Calculated properties

monoclinic In5Pt11 in P2/m, monoclinic was studied in GAM, where its density of states within about 0.4 eV of the Fermi energy equals 0.463 states/eV per atom.

Zr substituting for Co in Heusler MnCo2Si in Fm-3m (1 in 16) was studied in hybrid DFT (HSE06), where its density of states within about 0.4 eV of the Fermi energy equals 0.277 states/eV per atom, its spin polarization around the Fermi energy equals 6.29 %, its total magnetization of the cell equals 43.75 Bohr magnetons and its largest local spin magnetic moment μ_spin equals 3.625 Bohr magnetons.

Within r2SCAN+SOC, tetragonal Al2LaSi2 in I4/mmm, tetragonal is found to have a density of states within about 0.4 eV of the Fermi energy of 0.471 states/eV per atom.

Within DFT-PBEsol, Zn substituting for Cu (site 2 of 2) in CoNi5Cu4 in P4/mmm (12.5% Zn) is found to have a density of states within about 0.4 eV of the Fermi energy of 1.173 states/eV per atom, a spin polarization around the Fermi energy of -21.25 %, a total magnetization of the cell of 5.516 Bohr magnetons and a largest local spin magnetic moment μ_spin of 1.704 Bohr magnetons.

Within HSEsol, germanium substituting for aluminum in cubic AgAlHfPd in F-43m, cubic (substitution level 1/8) is found to have a density of states within about 0.4 eV of the Fermi energy of 0.275 states/eV per atom.

Within DFT (r2SCAN), cubic CrMoV2 in Fm-3m, cubic is found to have a density of states within about 0.4 eV of the Fermi energy of 0.988 states/eV per atom.

Within DFT-PBEsol, cadmium substituting for aluminum (3-fold site) in hexagonal Al9FeMg3Si5 in P-62m, hexagonal (substitution level 1/18) is found to have a density of states within about 0.4 eV of the Fermi energy of 0.245 states/eV per atom.

Phosphorus substituting for carbon (next to 3 Nb and 1 Si) in trigonal C5Nb2Si2Zr in P3m1, trigonal (substitution level 1/20) was studied in hybrid DFT (HSE06), where its density of states within about 0.4 eV of the Fermi energy equals 0.181 states/eV per atom.

Within vdW-DF2, Y2RuFe3 in P63/mmc is found to have a density of states within about 0.4 eV of the Fermi energy of 1.129 states/eV per atom, a spin polarization around the Fermi energy of -20.05 % and a largest local spin magnetic moment μ_spin of 1.474 Bohr magnetons.

Within optB86b-vdW, Bi substituting for S (site 2 of 2) in Hf2TaS4Se2 in P-3m1 (1 in 16) is found to have a density of states within about 0.4 eV of the Fermi energy of 0.325 states/eV per atom.

A neutral hydrogen interstitial defect in tetragonal As2NiSrV in I-4m2, tetragonal (25-atom supercell) was studied in optPBE-vdW, where its density of states within about 0.4 eV of the Fermi energy equals 0.536 states/eV per atom, its spin polarization around the Fermi energy equals 35.42 %, its total magnetization of the cell equals 5.526 Bohr magnetons and its largest local spin magnetic moment μ_spin equals 1.236 Bohr magnetons.

Within DFT-PBEsol, yttrium substituting for terbium in tetragonal CCoTb in P4_2/mmc, tetragonal (25% Y substitution) is found to have a density of states within about 0.4 eV of the Fermi energy of 2.226 states/eV per atom, a spin polarization around the Fermi energy of -79.76 %, a total magnetization of the cell of 19.85 Bohr magnetons and a largest local spin magnetic moment μ_spin of 5.957 Bohr magnetons.